Computed values

Q: What does r²SCAN give for an In atom (bonded to 6 O; 3.27 Å from the defect) at an O vacancy holding two H (charge +2; as one H on metal and a hydroxyl; the missing O was bonded to 2 In and 2 Ga; nearest metals Ga at 1.8 Å, In at 2.4 Å, Ga at 2.4 Å, In at 2.4 Å and Ga at 3.4 Å) in non-crystalline In-Ga oxide of metal composition In:Ga = 3:1 (remark: not checked against measurements; a learned potential made the glass; without the cell's charged background, about 0.2 eV higher per unit of positive charge; with the core hole its sign may differ)?
A: The initial-state indium 1s core-electron binding energy minus its mean value in the film without defects is 0.08 eV and the initial-state In 1s core-level binding energy shift relative to the same atom in the defect-free structure is 0.15 eV.

Q: What does a mean-field microkinetic model on rev-vdW-DF2 (worse than guessing on published processes) give for Pt(111) surface under thermal ALD of Pt with Pt(CH₃)₂(CO)₂, O₂ and CH₃OH supplied in turn (doses: 10 Pa for 2 s then 100 Pa for 10 s then 100 Pa for 10 s, with 5 s purges) (remark: this model missed its lab check; the model has no sink for the precursor's carbon, so any that stays limits growth; saturation is unsure, as dense layers rebuild the surface; rests on which adsorbates are assumed to crowd each other; the precursor may go on decomposing, so the real window may end far lower; the film may be impure)?
A: The T_min of the ALD window (scan range 50–400 °C) is 250 °C.

Q: What does HSE06 ΔSCF on r2SCAN+rVV10 geometries give for a C atom (bonded to 3 H and C) of intact adsorbed Si(nPr)Cl3 on OH-terminated m-ZrO₂(-111) (4.5 bridging OH nm⁻²) (surface coverage 0.75 nm⁻²) (remark: not checked against measurements; partly dissociated, with a bond stretched by over 18%; at best metastable, as a reacted form is lower; a bond of the surface opens)?
A: The core-level C 1s binding-energy shift (relative to C bonded to 3 H and C in gaseous Si(nPr)Cl3) is -1.49 eV.

Q: What does HSE give for the v(N)-Be(Al) complex in wurtzite aluminum nitride (P6₃mc) (total magnetic moment 0 μB for q = +2 and 1 μB for q = +1)?
A: The offset ΔQ of the potential energy curve minima for charge states +2 and +1 is 3.02 amu^½ Å and the largest single-atom relaxation between charge states +2 and +1 is 0.38 angstrom.